{"formula": "Br1 Cs1 I2 Rb2", "sg": "I4/mmm", "xc": "r2SCAN shifted to the HSE06 gap + SOC", "long-wavelength index of refraction": 1.68, "optical permittivity ε_opt": 2.81, "n at 589 nm": 1.71, "zero-frequency electronic birefringence Δn(0)": 0.004, "optical anisotropy Δn (589 nm)": 0.004, "Abbe number Vd": 29}
{"formula": "Au2 K1 Rb3 Sb2", "sg": "Pm", "xc": "r2SCAN+rVV10 shifted to the HSE06 gap", "long-wavelength index of refraction": 2.68, "optical permittivity ε_opt": 7.20, "n at 589 nm": 3.43, "zero-frequency electronic birefringence Δn(0)": 0.560, "optical anisotropy Δn (589 nm)": 1.056, "photon energy at which the direct absorption coefficient reaches 1 μm⁻¹ [eV]": 1.99}
{"formula": "Ba2ThS4", "sg": "Pbam", "xc": "r2SCAN+rVV10 shifted to the HSE06 gap", "long-wavelength index of refraction": 2.23, "optical permittivity ε_opt": 4.97, "n at 589 nm": 2.33, "zero-frequency electronic birefringence Δn(0)": 0.043, "optical anisotropy Δn (589 nm)": 0.054, "Abbe number Vd": 17}
{"formula": "F6 Sn1 Tc1", "sg": "R3̄", "xc": "r2SCAN shifted to the HSE06 gap", "long-wavelength index of refraction": 1.74, "optical permittivity ε_opt": 3.02, "n at 589 nm": 1.78, "zero-frequency electronic birefringence Δn(0)": 0.037, "optical anisotropy Δn (589 nm)": 0.043, "Abbe number Vd": 21}